{"compound": "SrFeSn(PO4)3", "space_group": "No. 148", "method": "r2SCAN+U", "remark": "without LO-TO splitting", "top optical phonon [cm⁻¹]": 1205}
{"compound": "tetragonal lanthanum vanadate", "space_group": "No. 141", "system": "conduction electrons", "method": "HSE06+SOC", "Seebeck coefficient at 600 K (doping 1e+18 per cm³) [μV/K]": -600, "Seebeck coefficient at 600 K (doping 1e+19 per cm³) [μV/K]": -402, "Seebeck coefficient at 600 K (doping 1e+20 per cm³) [μV/K]": -212, "Seebeck coefficient at 600 K (doping 1e+21 per cm³) [μV/K]": -71}
{"compound": "MnAsSe4", "space_group": "No. 12", "system": "temp. 300 K", "method": "r2SCAN+rVV10", "frequency below which heat is carried in 100 nm grains (50%) [cm-1]": 68, "frequency below which heat is carried in 100 nm grains (90%) [cm-1]": 133}
{"compound": "KNaZnO2", "space_group": "No. 15", "method": "r²SCAN", "mean phonon frequency (K) [cm-1]": 118, "mean phonon frequency (Na) [cm-1]": 235, "mean phonon frequency (Zn) [cm-1]": 183, "mean phonon frequency (O) [cm-1]": 349}
{"compound": "FeB-type lanthanum monosilicide", "method": "r²SCAN", "compliances at 0 K (S11) [1/TPa]": 11.0, "compliances at 0 K (S22) [1/TPa]": 10.1, "compliances at 0 K (S33) [1/TPa]": 9.47, "compliances at 0 K (S12) [1/TPa]": -3.72, "compliances at 0 K (S13) [1/TPa]": -3.19, "compliances at 0 K (S23) [1/TPa]": -1.17}
{"compound": "Li3RhH4", "space_group": "No. 63", "method": "r2SCAN+SOC", "remark": "The undoped crystal's own electrons and holes change the coefficient by 10 μV/K or more up to 10¹⁹ per cm³ at 600 K and up to 10²⁰ at 900 K, and the second set's often at heavier doping and lower temperature too. Those values, of which some even have their sign reversed, hang on the gap, and on giving electrons and holes the same relaxation time. r2SCAN usually makes a gap too narrow. HSE06 gives these bands a gap of 1.00 eV", "undoped Seebeck coefficient with scattering by density of states (300 K) [μV/K]": -815, "undoped Seebeck coefficient with scattering by density of states (600 K) [μV/K]": -381, "undoped Seebeck coefficient with scattering by density of states (900 K) [μV/K]": -223}
{"compound": "GaSbO3", "space_group": "R-3", "system": "at 300 K", "method": "r2SCAN+rVV10", "median free path (heat carriers) [nm]": 190, "median speed (heat carriers) [km/s]": 3.2, "median lifetime (heat carriers) [ps]": 54}
{"compound": "LaGa2", "space_group": "No. 191", "method": "r²SCAN", "highest mode slope [cm-1/GPa]": 4.4, "highest mode Gruneisen parameter": 1.28, "least Gruneisen parameter of modes from 50 cm-1": 1.28, "bulk modulus [GPa]": 72}
{"compound": "Ti2GeO6", "space_group": "No. 136", "method": "r²SCAN", "energy of formation [eV per atom]": -2.8}
{"compound": "Pd5AgP", "space_group": "No. 123", "method": "r²SCAN", "compliances at 0 K (S11 + S12) [1/TPa]": 4.13, "compliances at 0 K (S13) [1/TPa]": -2.20, "compliances at 0 K (S33) [1/TPa]": 6.77}
{"compound": "BaPt4Ge12", "space_group": "No. 204", "method": "r²SCAN", "vibrational free energy (50 K) [meV/atom]": 25, "vibrational free energy (100 K) [meV/atom]": 20, "vibrational free energy (200 K) [meV/atom]": -3, "vibrational free energy (298 K) [meV/atom]": -37, "vibrational free energy (600 K) [meV/atom]": -185, "vibrational free energy (1000 K) [meV/atom]": -441}
{"compound": "BaAs", "space_group": "No. 189", "method": "r2SCAN+rVV10", "volume [Å³ per atom]": 36}